At the rVV10 level, the (112̄0) ordered Li₃As₀.₅Sb₀.₅ surface (space group P6̄m2) (11.2 Å thick film) shows an electron affinity χ of 3.48 eV.
According to DFT-r2SCAN, Fe incorporated on the Si sublattice (FeSi) in BaCa₂MgSi₂O₈ (space group P3̄) (substitution level 1/6) has an a-axis length of 5.440 angstrom, a unit cell dimension c of 6.838 angstrom, a mean dopant–neighbour distance over the 4 closest atoms of 1.773 angstrom and a volume change per atom of 1.092 %.
According to MACE-MPA-0 (machine-learned potential), Fe₆Co (space group R3̄) (remark: without LO-TO splitting) has a highest phonon wavenumber at q = 0 (without LO–TO splitting) of 258 1/cm.
According to DFT-HSE06, the (001) InTeS surface (space group Cmcm) (14.2 Å thick film) has a calculated band-gap energy of 0.00 eV.
At the mBEEF level, K incorporated on the La sublattice (KLa) in Mg₉LaY₂ (space group R3̄m) (substitution level 1/4) shows a DOS near EF (about ±0.4 eV) of 0.780 states/eV per atom.
According to r²SCAN+rVV10, N incorporated on the O sublattice (NO) (3-fold site) in PdAgO₃ (space group Cmmm) (substitution level 1/18) has a DOS near EF (about ±0.4 eV) of 0.349 states/eV per atom.
At the DFT-PBEsol level, neutral C at an interstitial site (Cᵢ) in CoAl₄ (space group I4/mmm) (periodic cell with 25 atoms) shows a DOS near EF (about ±0.4 eV) of 0.418 states/eV per atom.
According to DFT-PBEsol, the (101) Ti₂V₂Mn surface (space group I4/mmm) (11.8 Å thick film) has a work function φ of 3.52 eV.